the reaction CHOH* → HCO* + H* on Si-terminated MnP-type RhSi(011) (axes b < a < c) by harmonic transition-state theory on r²SCAN+rVV10//rev-vdW-DF2 (remark: the same calculation in rev-vdW-DF2 missed its lab check on barriers) => log10(k1/s⁻¹), forward step, T = 200 °C 9.3, log10(k1/s⁻¹), forward step, T = 300 °C 10.0, log10(k1/s⁻¹), forward step, T = 400 °C 10.5, log10 kb (s⁻¹ per site, unit coverages) at 300 °C 5.6
I loss from SiI2N(C(CH3)(NCH(CH3)2))(CH(CH3)2)* to give SiIN(C(CH3)(NCH(CH3)2))(CH(CH3)2)* + I* on NiSi(111) (Ni/Si-terminated) by harmonic transition-state theory on optB88-vdW//rev-vdW-DF2 (remark: the same calculation in rev-vdW-DF2 missed its lab check on barriers; the saddle has no imaginary mode on a rigid slab; close to its periodic image, so may depend on the cell's size) => log10(k1/s⁻¹), forward step, T = 200 °C 11.6, log10(k1/s⁻¹), forward step, T = 300 °C 11.8, log10(k1/s⁻¹), forward step, T = 400 °C 11.9
decomposition of adsorbed Al(N(CH3)2)(CH3)2 to adsorbed Al(CH3)2 and N(CH3)2 on aluminum-terminated Al3Ti(110) by harmonic transition-state theory on optB88-vdW//rev-vdW-DF2 (remark: the same calculation in rev-vdW-DF2 missed its lab check on barriers; only an estimate, as no saddle converged; further bonds break past the saddle) => log10(k1/s⁻¹), forward step, T = 200 °C 6.4, log10(k1/s⁻¹), forward step, T = 300 °C 7.7, log10(k1/s⁻¹), forward step, T = 400 °C 8.6, log10 kb (s⁻¹ per site, unit coverages) at 300 °C 6.7, log10 of the reaction probability per gas-surface collision at 300 °C 0.0
transfer of the cyclo-CH2CHCHCHCHCH ligand from the Rh adatom of Rh(cyclo-CH2CHCHCHCHCH)* to the Rh(111) surface by harmonic transition-state theory on RPBE//rev-vdW-DF2 (remark: DFT didn't follow the whole path) => log10(k1/s⁻¹), forward step, T = 200 °C 5.1, log10(k1/s⁻¹), forward step, T = 300 °C 6.4, log10(k1/s⁻¹), forward step, T = 400 °C 7.4, log10 kb (s⁻¹ per site, unit coverages) at 300 °C 7.3